Compound, Space group, Case, Theory, Remark, Result
RhAl, Pm-3m, "Co diffusion via vacancies, on the Rh sublattice, in a pair with one Rh vacancy", r2SCAN, not checked against measurements; an upper bound; activation energies built on it missed their lab check, "activation energy for migration in three dimensions 3.60 eV; maximum saddle-point energy of the dopant-moving jumps, with the lowest dopant–vacancy pair as zero 3.48 eV"
RuSi, Pm-3m, "Ta diffusion via vacancies, on the Ru sublattice, in a pair with one Ru vacancy", optB86b-vdW on r2SCAN geometries, not checked against measurements; an upper bound; activation energies built on it missed their lab check, "activation energy for migration in three dimensions 3.19 eV; maximum saddle-point energy of the dopant-moving jumps, with the lowest dopant–vacancy pair as zero 2.44 eV"
diffusion of the interstitial F along the coincidence interface of tetragonal WSi2(110) with Ti-terminated TiN(111), -, "4:9 supercell match, relative rotation 0.2°, with the strain (1.2% and 0.4%) applied to TiN", RPBE, the same calculation in r2SCAN missed its lab check; an idealized interface, "[-111] migration barrier 1.39 eV; in-plane diffusion barrier normal to [-111] 1.39 eV; lowest activation energy for migration along the boundary minus that in the bulk 1.12 eV; migration barrier in the easiest direction minus the bulk's, plus the segregation energy -2.98 eV"
diffusion of the pair of substitutional Si and a vacancy on Al sites along the Σ3 (111)[1-10] symmetric tilt grain boundary in CsCl-type IrAl, -, -, r2SCAN, not checked against measurements, "[1-10] migration barrier 1.88 eV; [11-2] migration barrier 1.88 eV; lowest activation energy for migration along the boundary minus that in the bulk -0.75 eV; migration barrier in the easiest direction minus the bulk's, plus the segregation energy 0.02 eV"
TaN, P-6m2, interstitial In (In_{i}) diffusion, RPBE on r2SCAN geometries, not checked against measurements, "in-plane migration barrier, (001) plane 3.99 eV; upper bound on the 3D migration barrier 4.21 eV; formation energy of the highest transition state for In migration, referenced to bulk In 18.31 eV; E_int − E_min, with E_int for the true interstitial and E_min for the lowest-energy form, on a host site 0.97 eV; activation energy for migration as a true interstitial, with no stop on a host atom's site 3.19 eV"
TiSi2, Fddd, "interstitial Ir (Ir_{i}) diffusion, cell setting with a < b < c", RPBE on r2SCAN geometries, not checked against measurements, "activation energy for migration in three dimensions 1.18 eV; formation energy of the highest transition state for Ir migration, referenced to bulk Ir 2.75 eV"
ScAl, Pm-3m, "Mg diffusion via vacancies, on the Al sublattice, in a pair with one Al vacancy", r2SCAN, "not checked against measurements; the whole cell distorts, so it may depend on the cell's size; an upper bound; activation energies built on it missed their lab check", "activation energy for migration in three dimensions 2.90 eV; maximum saddle-point energy of the dopant-moving jumps, with the lowest dopant–vacancy pair as zero 2.45 eV"
TiN, Fm-3m, Sn migration by the interstitial mechanism, PBEsol on r2SCAN geometries, not checked against measurements, "activation energy for migration in three dimensions 2.08 eV; formation energy of the highest transition state for Sn migration, referenced to bulk Sn 16.82 eV; E_int − E_min, with E_int for the true interstitial and E_min for the lowest-energy form, on a host site 0.84 eV; activation energy for migration as a true interstitial, with no stop on a host atom's site 1.25 eV"
RhSi, Pnma, "W diffusion via vacancies, Rh-site species + V_Rh pair, cell setting with b < a < c", PBEsol on r2SCAN geometries, not checked against measurements; an upper bound; activation energies built on it missed their lab check, "migration barrier Em (∥ [010]) 2.74 eV; upper-bound migration barrier for diffusion in the (001) plane 2.97 eV; upper bound on the 3D migration barrier 3.62 eV; maximum saddle-point energy of the dopant-moving jumps, with the lowest dopant–vacancy pair as zero 2.38 eV"
Nb, Im-3m, interstitial Pd (Pd_{i}) diffusion, RPBE on r2SCAN geometries, not checked against measurements; activation energies built on it missed their lab check, activation energy for migration in three dimensions 0.20 eV
TaSi2, P6222, "Zr diffusion via vacancies, on the Ta sublattice, in a pair with one Ta vacancy", r2SCAN, not checked against measurements; an upper bound; activation energies built on it missed their lab check, "migration barrier Em (∥ [001]) 5.79 eV; upper bound on the 3D migration barrier 5.85 eV; maximum saddle-point energy of the dopant-moving jumps, with the lowest dopant–vacancy pair as zero 4.66 eV"
Ti, P63/mmc, "Ni diffusion via vacancies, on the Ti sublattice, in a pair with one Ti vacancy", r2SCAN, not checked against measurements; a lower path may be missing, "in-plane migration barrier, (001) plane 0.92 eV; maximum saddle-point energy of the dopant-moving jumps, with the lowest dopant–vacancy pair as zero 0.92 eV"
diffusion of the interstitial H along the coincidence interface of Si-terminated CoSi2(111) with β-Si3N4(0001), -, "4:1 supercell match, relative rotation 0°, with the strain (-1.2% and -1.2%) applied to Si3N4", r2SCAN, "this method missed its lab check; an idealized interface; depends on the coverage, as the cell is narrow", "[-101] migration barrier 1.46 eV; [1-21] migration barrier 1.46 eV; lowest activation energy for migration along the boundary minus that in the bulk 1.25 eV; migration barrier in the easiest direction minus the bulk's, plus the segregation energy -0.30 eV"
Rh, Fm-3m, "Sc diffusion via vacancies, on the Rh sublattice, in a pair with one Rh vacancy", r2SCAN, not checked against measurements, "activation energy for migration in three dimensions 1.79 eV; maximum saddle-point energy of the dopant-moving jumps, with the lowest dopant–vacancy pair as zero 0.70 eV; vacancy–solute binding energy, positive for attraction 0.12 eV"
Pd2Si, P-62m, "In migration by the vacancy mechanism, on Pd's site, paired with a vacancy of Pd", optB86b-vdW on r2SCAN geometries, not checked against measurements; activation energies built on it missed their lab check, "in-plane migration barrier, (001) plane 1.29 eV; upper bound on the 3D migration barrier 1.68 eV; maximum saddle-point energy of the dopant-moving jumps, with the lowest dopant–vacancy pair as zero 1.29 eV"
Ni2Al3, P-3m1, "Ni migration by the vacancy mechanism, self-diffusion", RPBE on r2SCAN geometries, "not checked against measurements; the whole cell distorts, so it may depend on the cell's size; activation energies built on it missed their lab check", "in-plane migration barrier, (001) plane 2.26 eV; upper bound on the 3D migration barrier 2.45 eV"
Ti2AlC, P63/mmc, "Cd migration by the vacancy mechanism, on Al's site, paired with a vacancy of Al", RPBE on r2SCAN geometries, not checked against measurements; activation energies built on it missed their lab check, "in-plane migration barrier, (001) plane 0.80 eV; maximum saddle-point energy of the dopant-moving jumps, with the lowest dopant–vacancy pair as zero 0.54 eV"
VN, P-6m2, "Ag diffusion via vacancies, on the N sublattice, in a pair with one N vacancy", r2SCAN, not checked against measurements; an upper bound; activation energies built on it missed their lab check, "in-plane migration barrier, (001) plane 3.42 eV; upper bound on the 3D migration barrier 3.90 eV; maximum saddle-point energy of the dopant-moving jumps, with the lowest dopant–vacancy pair as zero 1.35 eV"
TaC, Fm-3m, "Sc diffusion via vacancies, on the Ta sublattice, in a pair with one Ta vacancy", optB86b-vdW on r2SCAN geometries, not checked against measurements; a saddle isn't fully relaxed; activation energies built on it missed their lab check, "activation energy for migration in three dimensions 5.69 eV; maximum saddle-point energy of the dopant-moving jumps, with the lowest dopant–vacancy pair as zero 4.80 eV"
diffusion of the pair of substitutional Cu and a vacancy on Si sites in bulk C11b MoSi2, -, -, RPBE, not checked against measurements, migration energy (Em) 0.49 eV
Nb4N3, I4/mmm, "Ni diffusion via vacancies, on the Nb sublattice, in a pair with one Nb vacancy", r2SCAN, not checked against measurements; a lower path may be missing; activation energies built on it missed their lab check, "in-plane migration barrier, (001) plane 3.59 eV; upper bound on the 3D migration barrier 3.63 eV; maximum saddle-point energy of the dopant-moving jumps, with the lowest dopant–vacancy pair as zero 0.84 eV"
TiB2, P6/mmm, "Ge diffusion via vacancies, on the Ti sublattice, in a pair with one Ti vacancy", PBEsol on r2SCAN geometries, not checked against measurements; activation energies built on it missed their lab check, "in-plane migration barrier, (001) plane 4.91 eV; upper bound on the 3D migration barrier 8.44 eV; maximum saddle-point energy of the dopant-moving jumps, with the lowest dopant–vacancy pair as zero 4.91 eV"
diffusion of the interstitial N along the Σ11 (113)[1-10] symmetric tilt grain boundary in fluorite NiSi2, -, -, r2SCAN, not checked against measurements; some host atoms leave their sites in the lowest form, "[1-10] migration barrier 1.75 eV; [33-2] migration barrier 1.75 eV; lowest activation energy for migration along the boundary minus that in the bulk 1.34 eV; migration barrier in the easiest direction minus the bulk's, plus the segregation energy -0.49 eV"